Formula & System & Functional & Remark & Result \\
\hline
methylated amorphous SiO2 (a model of SiOCH), with 2.8 Si-CH3 and 1.4 OH per nm², carrying the product of O-H* + Ru(EtCp)2 → O-Ru(EtCp)* + EtCpH & reaction Ru(EtCp)* + H2 → RuH* + EtCpH, 1.45 nm² supercell, gas pressure 10 Pa & transition-state theory on rev-vdW-DF2//r²SCAN+rVV10 & not checked against measurements; a lower path may exist; a spin crossing wasn't calculated; one patch of a glass that a learned potential made; the precursor's own reaction is doubtful; the product can fall back, so it assumes a further step that takes 1 s; the slab may have a lower form & log10 of the net rate per site in s⁻¹, ignoring competing reactions (150 °C) -26.9; log10 of the net rate per site in s⁻¹, ignoring competing reactions (250 °C) -23.7; log10 of the net rate per site in s⁻¹, ignoring competing reactions (350 °C) -19.4; log10 of the net rate per site in s⁻¹, ignoring competing reactions (450 °C) -15.5 \\
amorphous gallium-zinc oxide (1:5 Ga:Zn) & Zn atom (bonded to 4 O; 2.58 Å from the defect) at interstitial H (charge -1; as a hydroxyl; nearest metals Zn at 2.3 Å, Zn at 2.4 Å, Ga at 2.5 Å, Zn at 2.5 Å and Zn at 2.6 Å) & HSE06 on r²SCAN geometries & such values missed their lab check; a learned potential made the glass; it may ionize in a larger cell; metals trap two of the electrons, and in HSE06 such forms are almost never as stable as charge +1; includes a lasting rearrangement of the glass & quadrupole coupling C_Q of ⁶⁷Zn -14.3 MHz \\